DFT results

compound, space group, case, functional, remark, result
Hf8Ni4As3P, Cm, -, DFT (r2SCAN), -, volume 17 Å³ per atom
VBr3 (vanadium(III) bromide), "C2/m, no. 12", -, rVV10, -, net magnetic moment 0.5 μB per atom
In2TlCsCl4, "P2/m, no. 10", cell parameters taken from RbTlIn2Cl4, DFT (r2SCAN), doubtful, hole mass (harmonic mean over directions) 1.352 m_e
kesterite ZnCu2GeTe4, -, -, optPBE-vdW, -, volume 29 Å³ per atom
Ag5PO4F2, Amm2, -3% uniaxial strain along [100], DFT (r2SCAN), -, volume 14 Å³ per atom
Pd5Pt, "P-62m, no. 189", cell parameters taken from PtAg5, BEEF-vdW, -, calculated band gap 0.0 eV
Ir2AgRu4, Imm2, -, DFT (r2SCAN), -, longest distance from Ag to its first shell of neighbours 2.851 Å
Hf2MnPt9, P4/mmm, spins alternating (110) planes, mBEEF, -, net magnetic moment 0.0 μB per atom
TiCu2Se2Te, "Imm2, no. 44", -, hybrid DFT (HSE06), -, calculated band gap 1.1 eV
HfWO4, P4/nmm, +1% biaxial strain in the (001) plane, PET-OMat-S (machine-learned potential), -, "energy relative to the unstrained cell 3.844 meV/atom; mean in-plane stress, positive in tension 5.571 GPa"
ZnN6, "C2, no. 5", -, hybrid DFT (HSE06), -, lattice constant a 11.17 Å; lattice constant b 5.748 Å; lattice constant c 7.230 Å; density 2.379 g/cm³; mean distance to the nearest neighbour 1.281 Å; β of the conventional cell 116.0 °
ScZn2LiO4, "I-4, no. 82", -, MACE-MPA-0 (machine-learned potential), -, volume 12 Å³ per atom
MoNbTe4, "Amm2, no. 38", +1.6% axial strain in the [100] direction, rev-vdW-DF2, -, "density of states within about 0.2 eV of the Fermi level 0.602 states/eV per atom; energy relative to the unstrained cell 1.933 meV/atom; uniaxial stress, positive in tension 1.559 GPa"
TiSnSe2Te2, "P3m1, no. 156", at a pressure of 1.5 GPa, r2SCAN+rVV10, -, calculated band gap 0.0 eV
Mo2W, "P-1, no. 2", -, EAM (force field), -, volume 16 Å³ per atom
Sc2GeO5, "C2/c, no. 15", +1% axial strain in the [010] direction, SG4, -, calculated smallest direct gap 4.250 eV